crystal	symmetry	theory	result
tetragonal Ba₂CuUO₆	I4/m	r2SCAN+U	formation energy per atom -2.9 eV/atom
tetragonal LaMn₂Si₂ (103) surface	I4/mmm	r²SCAN	vacuum work function 3.5 eV